| compound | space group | system | functional | remark | result |
|---|---|---|---|---|---|
| ZnCu$_{2}$GeS$_{4}$ | Ama2, no. 40 | biaxial ε$_{∥}$ = +1.5%, (100) plane | r²SCAN | - | D(E) averaged from about 0.4 eV below to about 0.4 eV above E$_{F}$ 0.294 states/eV per atom; E(ε) − E(0) 2.308 meV/atom; avg. in-plane stress (+ = tension) 1.451 GPa |
| Hg$_{3}$Cs$_{3}$P$_{2}$ | R$\bar{3}$m, no. 166 | - | HSE06 | - | D(E) averaged from about 0.2 eV below to about 0.2 eV above E$_{F}$ 0.701 states/eV per atom |
| C$_{10}$H$_{16}$N$_{2}$S$_{2}$ | P$\bar{1}$, no. 2 | pressurized to 1 GPa | rVV10 | - | orientationally averaged effective hole mass (harmonic average) 1.736 mₑ |
| HgPb$_{2}$SeTe$_{2}$ | Imm2, no. 44 | - | vdW-DF-cx | - | formation energy per atom -0.34 eV atom⁻¹ |
| PtZr$_{3}$S$_{6}$Se$_{2}$ | P3m1, no. 156 | - | r²SCAN+D3(BJ) | - | orientationally averaged effective hole mass (harmonic average) 2.029 mₑ |
| ordered Cd$_{0.875}$Mg$_{0.125}$Se$_{0.125}$Te$_{0.875}$ | R3m, no. 160 | - | SevenNet-0 (machine-learned potential) | - | bulk elastic modulus 35 GPa |
| FeTl$_{2}$F$_{5}$ | P4/mmm, no. 123 | - | PET-OMat-S (machine-learned potential) | - | bulk elastic modulus 25 GPa |
| ordered Ag$_{2}$Sn$_{0.5}$Si$_{0.5}$S$_{3}$ | Cm, no. 8 | sheared by +3% between the [100] and [010] axes | HSE06 | doubtful: the result may have an error that comes from the set-up or the analysis | first-shell S bond distance (max.) 2.609 Å |
| ordered Zn$_{0.8}$Hg$_{0.2}$Se$_{0.2}$Te$_{0.8}$ | P1, no. 1 | (001)-plane biaxial strain: +2.4%, cell clamped out of plane | r²SCAN0 | - | calculated direct band gap 2.205 eV |
| C₁₂H₁₂Br₂Cl₂AgN₂ | #2 | - | HSE06+D3(BJ) | - | D(E) averaged from about 0.4 eV below to about 0.4 eV above E$_{F}$ 0.091 states/eV per atom |
| HfMgO$_{3}$ | R$\bar{3}$, no. 148 | - | PBEsol | - | cell volume per atom 11.3 Å3/atom |
| In$_{4}$GeO$_{4}$ | Cmc2$_{1}$, no. 36 | - | PBEsol | - | formation energy per atom -1.06 eV atom⁻¹ |